Simulation summary

| Crystal | System | Method | Remark | Result |
|---|---|---|---|---|
| gas-phase dissociative ionization e⁻ + SbMe2(iPr) → SbMe2 + iPr⁺ + 2 e⁻ | - | PBE0-D3(BJ)//ωB97X-D3(BJ) | not checked against measurements | 0 K thermochemical threshold energy 9.52 eV |
| gaseous Pd(PF3)3 | name: tris(trifluorophosphine)palladium | binary-encounter-Bethe (BEB) theory on Hartree-Fock orbitals with an ωB97M-V threshold | not checked against measurements; Hartree-Fock's electronic state may differ from DFT's | maximum total electron-impact ionization cross section 19.6 Å²; electron energy at the ionization cross section maximum 110 eV |